Computed values

compound & symmetry & theory & remark & energy relative to the Cmm2 structure [meV/atom] \\
\hline
orthorhombic MoW & Cmmm & WC & doubtful: it includes the strain energy of another functional's geometry & -2.76 \\
orthorhombic MoNb & Cmmm & PET-OMat-S (machine-learned potential) & - & -9.62 \\